First-principles data

Hf3TiC4 (Cmmm) | DFT-PBEsol | enthalpy of formation: -0.95 eV per atom
tetragonal AuCu₂VSe₄ (P-42m) | DFT-r2SCAN | enthalpy of formation: -0.48 eV per atom
tetragonal TiPd₂Sn (P4/mmm) | DFT-r2SCAN | mass per unit volume: 9.261 g/cm3 | nearest-neighbor distance averaged over all atoms: 2.750 Å | lattice parameter a: 3.366 Å | lattice parameter c: 6.005 Å | mean bond length between the Sn site and its 14 nearest neighbours: 3.049 Å
monoclinic NaGaSe₂O₈ (C2/m) | DFT-PBEsol | enthalpy of formation: -1.13 eV per atom
orthorhombic In₂B₃P₅ (Imm2) | PET-OMAD-S (machine-learned potential) | average volume per atom: 15.8 Å³/atom
tetragonal Hf₂NbCN₂ (I4/mmm) | r2SCAN-L | average volume per atom: 11.6 Å³/atom
L12 AuNi₃ | AM05 | net spin moment: 0.40 μB/atom; vs measured: Ni0.75Au0.25 (alloy, Fm-3m): saturation moment per atom 0.32 μB (quenched solid solution, from saturation magnetisation extrapolated to 0 K)
trigonal ordered In₀.₂₅Al₀.₇₅P₀.₇₅Sb₀.₂₅ (P3m1) | DFT-PBEsol | elastic constant C13: 37.76 GPa | elastic constant C33: 144.2 GPa | elastic constant C44: 28.06 GPa | VRH Poisson's ratio: 0.286 | HV (empirical estimate): 5.306 GPa | longitudinal sound velocity vl (polycrystalline): 5.710 km/s
orthorhombic B₂NP (Pmc2₁), -3.6% (100) biaxial strain | DFT-PBEsol | E(ε) − E(0): 47.75 meV/atom | average in-plane stress (σxx + σyy)/2 (tensile > 0): -25.98 GPa
tetragonal Cr₄Ru (I4/m), +1% (001) biaxial strain | DFT-HSE06 | wavenumber of the lowest-lying optical phonon at the Brillouin zone centre (negative if imaginary): 170.2 cm-1
cubic V₃CrRu₄ (Im-3m) | DFT-PBEsol | density of electronic states g(E) within roughly 0.4 eV on either side of the Fermi level: 1.293 states/eV per atom | spin polarization near EF: 27.37 % | Hill shear modulus: 102.0 GPa | E_Hill: 271.4 GPa | highest Γ-point phonon frequency of the simulation cell: 270.0 cm-1 | maximum site-projected spin moment: 2.360 μ_B
tetragonal ordered HgSe₀.₂Te₀.₈ (I-4m2) | DFT-r2SCAN (remark: without LO-TO splitting) | highest Γ-point phonon frequency: 146 cm-1